Formula  Space group  Case  Theory  Result
elemental manganese  #69  at 15 GPa  PBE  longest Mn bond length in the first coordination shell 2.777 Å; (V − V$_0$)/V$_0$ -6.680 %
Mn$_2$FeCo$_3$Ni$_6$  #25  -  PBE  longest Mn bond length in the first coordination shell 2.545 Å
MnCoPd$_2$  #47  -  PBE  longest Mn bond length in the first coordination shell 2.768 Å
MnFePtNi  #65  at 4.5 GPa  LDA  longest Mn bond length in the first coordination shell 2.101 Å; (V − V$_0$)/V$_0$ -1.758 %